{"compound": "amorphous InGaZnO4 of low density (5.24 g/cm³)", "system": "O atom (bonded to 1 In and 2 Ga; 2.91 Å from the defect) at an O vacancy holding one H (charge +1; as H on metal; the missing O was bonded to 1 In, 1 Ga and 1 Zn; nearest metals Zn at 1.8 Å, In at 2.0 Å, Ga at 2.8 Å, Zn at 3.0 Å and Zn at 3.3 Å)", "method": "r²SCAN", "remark": "not checked against measurements; a learned potential made the glass; the structure isn't a minimum in HSE06; without the cell's charged background, about 0.2 eV higher per unit of positive charge; with the core hole its sign may differ", "initial-state O 1s binding-energy shift (relative to its element's mean in the defect-free film) [eV]": 0.48, "initial-state O 1s binding-energy shift (relative to the same atom without the defect) [eV]": -0.19}